Simulation summary

1. In2Sn (space group #164): r²SCAN magnetization M 0.00 μB/atom
2. Hg5S4O14 (space group #2): HSE calculated direct band gap 3.57 eV, calculated band gap including spin-orbit coupling 3.49 eV
3. LaAcAl2O6 (space group #225): r²SCAN min. optical phonon freq. (Γ point) 28 cm^-1, frequency of the highest optical mode at q = 0 neglecting LO–TO splitting 755 cm^-1
4. ZrTe2Se (space group #11): r²SCAN+D4 K_0 26 GPa